Calculations on a single boron atom on the (100) face of gold with r²SCAN+rVV10 (remark: the saddle lies beneath the surface) yield a distance to the nearest Au atom (at the easiest hop's saddle) of 2.01 Å, a height above the clean surface's outermost atom (at the easiest hop's saddle) of -0.46 Å, a Bader charge (at the easiest hop's saddle) of 0.76 e and a magnitude of its Hirshfeld spin moment (at the easiest hop's saddle) of 0.00 μB.